DFT results

Ru cluster (n = 4) deposited on α-cristobalite SiO2(101) with 4.9 Q³ (single) silanols per nm², lowest form found, unreacted with the surface
functional: r2SCAN+rVV10
remark: this method missed its lab check; rests on an intact structure that is metastable against reacting with the surface
energy per atom above the bulk-metal reference: 3.59 eV
E_b/n relative to isolated gas-phase atoms (positive = bound): 3.08 eV
fragmentation energy into adsorbed clusters of 2 and 2 atoms: 4.18 eV

a 6-atom Ta cluster on bare TiN(111), ending in Ti, lowest form found, unreacted with the surface
functional: PBEsol
remark: the same calculation in r2SCAN+rVV10 missed its lab check; a larger cell may hold a lower, longer shape; the slab's magnetism may be an artefact
energy per atom above the bulk-metal reference: 0.96 eV
E_b/n relative to isolated gas-phase atoms (positive = bound): 7.97 eV
fragmentation energy into adsorbed clusters of 4 and 2 atoms: 1.61 eV
fragmentation energy into adsorbed clusters of 3 and 3 atoms: 1.74 eV